Relaxed structures from a DFT study of the reaction HCOOH* → HCO* + OH* on Ru(0001) precovered with 4.9 C2H5 per nm²

They can include metastable forms and reference structures, such as a clean host or a free molecule. Learned potentials proposed many of the starting structures, and made any amorphous part.

A slab (C10H25Ru64), relaxed in rev-vdW-DF2 with the first 32 atoms held:
99
Lattice="10.8425 0 0 -5.4212 9.3898 0 0 0 25" pbc="T T F"
Ru 0 1.565 6
Ru 2.711 1.565 6
Ru 5.421 1.565 6
Ru 8.132 1.565 6
Ru -1.355 3.912 6
Ru 1.355 3.912 6
Ru 4.066 3.912 6
Ru 6.777 3.912 6
Ru -2.711 6.26 6
Ru 0 6.26 6
Ru 2.711 6.26 6
Ru 5.421 6.26 6
Ru -4.066 8.607 6
Ru -1.355 8.607 6
Ru 1.355 8.607 6
Ru 4.066 8.607 6
Ru 1.355 0.783 8.138
Ru 4.066 0.783 8.138
Ru 6.777 0.783 8.138
Ru 9.487 0.783 8.138
Ru 0 3.13 8.138
Ru 2.711 3.13 8.138
Ru 5.421 3.13 8.138
Ru 8.132 3.13 8.138
Ru -1.355 5.477 8.138
Ru 1.355 5.477 8.138
Ru 4.066 5.477 8.138
Ru 6.777 5.477 8.138
Ru -2.711 7.825 8.138
Ru 0 7.825 8.138
Ru 2.711 7.825 8.138
Ru 5.421 7.825 8.138
Ru 5.426 1.576 10.223
Ru -4.079 8.599 10.249
Ru 1.339 8.622 10.25
Ru 0.002 1.571 10.281
Ru 2.724 1.568 10.27
Ru 8.119 1.564 10.269
Ru -1.336 3.898 10.287
Ru 1.361 3.899 10.259
Ru 4.076 3.897 10.284
Ru 6.777 3.892 10.296
Ru 2.713 6.246 10.272
Ru -2.712 6.253 10.277
Ru 0.011 6.268 10.262
Ru 5.427 6.264 10.267
Ru -1.328 8.616 10.264
Ru 4.092 8.585 10.257
Ru 9.46 0.749 12.298
Ru 1.379 0.788 12.322
Ru 2.718 3.139 12.325
Ru 5.394 3.077 12.332
Ru 1.359 5.442 12.319
Ru 6.77 5.439 12.326
Ru -1.326 5.501 12.321
Ru -2.728 7.845 12.294
Ru 2.667 7.825 12.289
Ru 6.816 0.748 12.371
Ru 4 0.771 12.38
Ru -0.052 3.12 12.402
Ru 8.151 3.128 12.363
Ru 4.098 5.458 12.36
Ru 5.405 7.72 12.383
Ru -0.012 7.75 12.386
C 7.955 0.069 14.072
C 2.77 0.205 14.087
H 9.054 0.408 14.18
H 1.645 0.519 14.171
H 2.648 8.318 14.195
H 8.716 2.933 14.346
C -1.008 3.183 14.348
H 4.188 5.891 14.289
H -1.3 6.115 14.304
C 5.003 6.712 14.275
C -0.416 6.838 14.306
H -2.739 8.472 14.274
H 1.261 5.383 14.531
H 6.804 5.403 14.501
H -0.995 4.224 14.698
H 4.498 7.503 14.859
H -0.848 7.677 14.88
C 0.727 6.195 15.09
C 6.188 6.154 15.064
H -0.306 1.261 15.197
H 3.341 1.917 15.303
C 7.295 0.509 15.39
C 3.362 0.819 15.368
H 7.094 1.589 15.396
C -0.348 2.332 15.442
H 1.49 6.934 15.372
H -3.966 6.954 15.372
H 4.409 0.521 15.505
H 0.915 9.38 15.515
H 0.691 2.667 15.589
H 5.858 5.606 15.967
H 0.371 5.705 16.017
H 7.931 0.267 16.261
H 2.793 0.508 16.264
H -0.877 2.443 16.407
